First-principles data

* AgCuSe₄SnZn (space group I-4, #82), temperature: 300, mass of: Ag, mass: 63.5: Boltzmann equation in r²SCAN+rVV10, with Ag's mass set to 63.5 mean lattice thermal conductivity at 300 K by the Boltzmann equation in r2SCAN, with one element's mass changed 2.35 W/(m K), lattice thermal conductivity in its best direction at 300 K by the Boltzmann equation in r2SCAN, with one element's mass changed 2.37 W/(m K), lattice thermal conductivity in its worst direction at 300 K by the Boltzmann equation in r2SCAN, with one element's mass changed 2.31 W/(m K), ratio of the best direction's lattice thermal conductivity to the worst's at 300 K by the Boltzmann equation in r2SCAN, with one element's mass changed 1.02, mean lattice thermal conductivity with one isotope of each element at 300 K by the Boltzmann equation in r2SCAN, with one element's mass changed 2.36 W/(m K), mean width of the phonons, as a share of their frequency, at 300 K by the Boltzmann equation in r2SCAN, with one element's mass changed 4.66 %